Al2ZnY3 (P-3m1, no. 164) by MACE-MPA-0 (machine-learned potential) => Hill shear modulus 37.16 GPa, modulus of elasticity (Hill average) 92.80 GPa, C11 122.5 GPa, C12 37.28 GPa, C13 25.42 GPa, C33 132.5 GPa
ZrMgSb (P4/nmm, no. 129) by SevenNet-0 (machine-learned potential) => Hill shear modulus 12.35 GPa, modulus of elasticity (Hill average) 34.22 GPa, C11 54.39 GPa, C12 34.59 GPa, C13 54.91 GPa, C33 117.8 GPa
HHgOF (Pmn21, no. 31) by r2SCAN => Hill shear modulus 11.34 GPa, modulus of elasticity (Hill average) 32.50 GPa, VRH Poisson's ratio 0.433, polycrystalline longitudinal sound velocity 3.492 km s⁻¹, polycrystalline shear wave velocity 1.202 km s⁻¹, Θ_D (elastic) 175.3 K
Al6Ag5InTi4 (Fmmm, no. 69) by MACE-MPA-0 (machine-learned potential) => Hill shear modulus 55.27 GPa, modulus of elasticity (Hill average) 140.6 GPa, highest zone-center phonon frequency of the computed cell 310.0 cm^-1, Ti2Ag3Al3–Ti2In3Al3 mixing energy (Pmmm endmembers as reference) -28.9 meV/atom, VRH Poisson's ratio 0.272, polycrystalline longitudinal sound velocity 5.304 km s⁻¹